{"compound": "Mn3Cr5Fe3Si5", "space_group": "R3m", "system": "+3% (0001) biaxial strain", "method": "r²SCAN+rVV10", "remark": "doubtful: the cells may be in different spin or electronic states, so their differences needn't come from the stated change", "density of states within about 0.4 eV of the Fermi energy [states/eV per atom]": 0.589}
{"compound": "MnRu8Pt2Pd", "space_group": "Amm2", "method": "PBEsol", "remark": "not the ground state", "density of states within about 0.4 eV of the Fermi energy [states/eV per atom]": 1.087, "spin polarization near the Fermi level [%]": 2.87, "largest on-site spin moment [μ_B]": 2.656}
{"compound": "W2RuPt9", "space_group": "P4/mmm", "method": "LDA (VWN)", "density of states within about 0.4 eV of the Fermi energy [states/eV per atom]": 1.169}
{"compound": "Rh4Ni3PtGe4", "space_group": "P-43m", "method": "r²SCAN", "density of states within about 0.4 eV of the Fermi energy [states/eV per atom]": 0.439}
{"compound": "Ta2Nb2MoP5", "space_group": "P-6m2", "system": "-0.75% uniaxial strain along [11-20]", "method": "PBEsol", "density of states within about 0.4 eV of the Fermi energy [states/eV per atom]": 0.297, "strain energy per atom [meV/atom]": 0.716, "σ_uniaxial (tensile > 0) [GPa]": -1.863}
{"compound": "Fe7Pt2Co5", "space_group": "P4/mmm", "method": "PBEsol", "density of states within about 0.4 eV of the Fermi energy [states/eV per atom]": 0.844, "spin polarization near the Fermi level [%]": -53.77, "largest on-site spin moment [μ_B]": 2.781}
{"compound": "Ti2Al3Pt3", "space_group": "R-3m", "method": "HSE06", "remark": "doubtful: the average over energy may be far from the value at the Fermi level itself, and can even change the other way", "density of states within about 0.4 eV of the Fermi energy [states/eV per atom]": 0.479}
{"compound": "WVO4", "space_group": "I41md", "method": "r²SCAN", "density of states within about 0.4 eV of the Fermi energy [states/eV per atom]": 0.356}
{"compound": "TaTiNbW4Cr", "space_group": "Cm", "method": "OFR2", "density of states within about 0.4 eV of the Fermi energy [states/eV per atom]": 0.886}
{"compound": "ordered Hf0.5Zr0.5SeTe", "space_group": "P-3m1", "method": "vdW-DF-cx", "density of states within about 0.4 eV of the Fermi energy [states/eV per atom]": 0.237}
{"compound": "Y6In3O2", "space_group": "I4/mmm", "method": "HSE06", "density of states within about 0.4 eV of the Fermi energy [states/eV per atom]": 0.385}
{"compound": "Cr5B3", "space_group": "I4/mcm", "system": "at 12 GPa", "method": "HSE06", "density of states within about 0.4 eV of the Fermi energy [states/eV per atom]": 0.500}
{"compound": "Ni5Si", "space_group": "Cmmm", "system": "spins ferromagnetic", "method": "PBEsol", "density of states within about 0.4 eV of the Fermi energy [states/eV per atom]": 1.186, "spin polarization near the Fermi level [%]": -7.94, "largest on-site spin moment [μ_B]": 0.093}
{"compound": "Lu2Co3NiSi4", "space_group": "Ibam", "system": "Ibam order with 50% unlike pairs", "method": "HSE06", "density of states within about 0.4 eV of the Fermi energy [states/eV per atom]": 0.357}
{"compound": "In2Ga5PBi6", "space_group": "R3m", "method": "LDA", "density of states within about 0.4 eV of the Fermi energy [states/eV per atom]": 0.153}
{"compound": "Sr3TiFe2O9", "space_group": "P4/mmm", "system": "+1.6% uniaxial strain along [110]", "method": "rSCAN", "density of states within about 0.4 eV of the Fermi energy [states/eV per atom]": 0.114, "spin polarization near the Fermi level [%]": 27.08, "largest on-site spin moment [μ_B]": 3.414}